Computed values

[r²SCAN+rVV10] wurtzite-type ZnO with sodium substituted on 4.17% and yttrium on 4.17% of the cation sites, relaxed lattice parameters and positions (zero stress), one Zn44Na2Y2O48 SQS, no configurational averaging (remark: not checked against measurements): piezoelectrically stiffened longitudinal sound velocity along the c axis = 6.18 km/s
[hybrid DFT (HSE06)] wurtzite-type AlN with magnesium substituted on 12.5% and zirconium on 12.5% of the cation sites, relaxed lattice parameters and positions (zero stress), one Al36Mg6Zr6N48 SQS, no configurational averaging: piezoelectrically stiffened longitudinal sound velocity along the c axis = 9.08 km/s
[hybrid DFT (HSE06)] wurtzite-type AlN with zinc substituted on 4.17% and silicon on 4.17% of the cation sites, relaxed lattice parameters and positions (zero stress), one Al44Zn2Si2N48 SQS, no configurational averaging: piezoelectrically stiffened longitudinal sound velocity along the c axis = 10.96 km/s
[DFT (r2SCAN)] wurtzite AlN with Mg on 8.33% of the cation sites and Si on 8.33% of the cation sites, (0001) film at -3% biaxial strain, one quasi-random Al40Mg4Si4N48 cell (remark: not checked against measurements): piezoelectrically stiffened longitudinal sound velocity along the c axis = 11.62 km/s
[DFT (r2SCAN)] wurtzite AlN doped with Si (18.8% of cation sites), charge-compensated by cation vacancies (6.25% of cation sites), relaxed lattice parameters and positions (zero stress), one Al36Si9N48 SQS, no configurational averaging: piezoelectrically stiffened longitudinal sound velocity along the c axis = 10.80 km/s
[DFT (r2SCAN)] wurtzite GaN doped with 16.7% Dy on the cation sites, relaxed lattice parameters and positions (zero stress), one Ga40Dy8N48 SQS, no configurational averaging (remark: not checked against measurements): piezoelectrically stiffened longitudinal sound velocity along the c axis = 6.69 km/s
[DFT (r2SCAN)] wurtzite GaN doped with 4.17% B on the cation sites, (0001) epitaxial film, -2% biaxial strain, alloy modeled by one Ga46B2N48 SQS (remark: not checked against measurements): piezoelectrically stiffened longitudinal sound velocity along the c axis = 8.50 km/s
[r²SCAN+rVV10] wurtzite AlN doped with Ge (6.25% of cation sites), charge-compensated by cation vacancies (2.08% of cation sites), relaxed lattice parameters and positions (zero stress), one Al44Ge3N48 SQS, no configurational averaging: piezoelectrically stiffened longitudinal sound velocity along the c axis = 10.70 km/s